Task: estimate the HSE06@PBE result for monoclinic Ge3 N8 Pb1 Si1 Sn1 (space group Pm).
Answer: calculated lowest direct bandgap 1.761 eV

Task: estimate the revPBE result for trigonal In1 N3 Sc1 Y1 (space group P3m1) ((11-20) plane strained biaxially by -2.4%, remaining dimensions unchanged).
Answer: calculated lowest direct bandgap 2.068 eV

Q: What does DFT-HSE06 give for rhombohedral Ga1 In1 P1 Sb1 (space group R3m)?
A: The calculated lowest direct bandgap is 0.718 eV.

Task: estimate the r2SCAN+D3(BJ) result for monoclinic Al7 In1 N4 P4 (space group Cm).
Answer: calculated lowest direct bandgap 0.770 eV

Q: What does GW (G0W0@PBE) give for trigonal Li1 Na3 S4 (space group P-3m1) ((0001) biaxial strain, ε = +2.4%)?
A: The calculated lowest direct bandgap is 3.053 eV.

Q: What does DFT (LDA) give for 3R-MoSSe (space group R3m)?
A: The calculated lowest direct bandgap is 1.669 eV.

Q: What does DFT-HSE06 give for monoclinic Bi2 Sc2 Se3 Te3 (space group Cm)?
A: The calculated lowest direct bandgap is 0.871 eV.

Q: What does BLYP give for scheelite-type AgTcO4 (space group I41/a) (at 3 gigapascals)?
A: The calculated lowest direct bandgap is 1.519 eV.

Task: estimate the DFT-PBE result for wurtzite ZnO (space group P63mc).
Answer: calculated lowest direct bandgap 0.799 eV
Experimentally, it has a band gap of 3.4 eV (wurtzite, 300 K).

Q: What does DFT-PBEsol give for trigonal Ga2 In1 N3 (space group P3m1) (+2.4% strain applied along the [1-100] axis)?
A: The calculated lowest direct bandgap is 0.338 eV.

Task: estimate the WC result for a 2D sheet of Se2 Zr1 (uniaxial ΔL/L0 = +3% along the in-plane direction orthogonal to a shortest lattice vector).
Answer: calculated lowest direct bandgap 0.865 eV

Q: What does r2SCAN+D3(BJ) give for K2SeBr6 (space group Fm-3m)?
A: The calculated lowest direct bandgap is 2.115 eV.